Within HSE06+D3(BJ), VMo2TaS8 [Pmm2] (+4.5% shear, axes [010] and [100]) is found to have a density of states N(E) averaged over approximately E_F ± 0.4 eV of 0.312 states/eV per atom, a strain energy per atom of 1.966 meV atom⁻¹ and a shear stress of 0.745 GPa.

WMoSn [I4/mmm] (at a pressure of 4.5 GPa) was studied in GGA-PBEsol, where its cell volume per atom equals 18 Å³ per atom.

NaLiCdSnTe4 [I-4] was studied in r²SCAN, where its computed band-gap energy equals 1.7 eV.

Within r²SCAN, WO2 [Fm-3m] is found to have a density of states N(E) averaged over approximately E_F ± 0.4 eV of 1.290 states/eV per atom.

ZrTi2SnS8 [P2/m] ((001) plane strained biaxially by +1.5%) was studied in r2SCAN+D3(BJ), where its cell volume per atom equals 22 Å³ per atom.

Within MACE-MPA-0 (machine-learned potential), V6PtMg [Pm-3] is found to have an E_form of 0.0 eV per atom.

Within PET-OMat-S (machine-learned potential), Ta2Si3C4Ge [I-4m2] is found to have a cell volume per atom of 14 Å³ per atom.

Ba2CrNbS6 [Fm-3m] was studied in r²SCAN (remark: not the ground state), where its cell volume per atom equals 22 Å³ per atom.

Within AFQMC, Li4HF3 [Pm-3m] is found to have a cell volume per atom of 8 Å³ per atom.

Within AM05, Sn2PbSi [I-42d] (-2% uniaxial strain along [110]) is found to have a density of states N(E) averaged over approximately E_F ± 0.2 eV of 0.077 states/eV per atom.

Within PET-OMat-S (machine-learned potential), Ca6AgAuSn4 [I4/mmm] is found to have an E_form of -0.6 eV per atom.

Pd5Si [R32] was studied in r2SCAN+SOC, where its E_form equals -0.3 eV per atom.